First-principles data

LAK on r²SCAN geometries run on amorphous InGaZnO4 with a low mass density of 4.75 g cm⁻³, O atom (bonded to 2 In, 1 Ga and 1 Zn at 1.82 to 2.54 Å), quenched structure 4, no defects (remark: such values missed their lab check; a learned potential made the glass) finished: C_Q(¹⁷O) = 4.04 MHz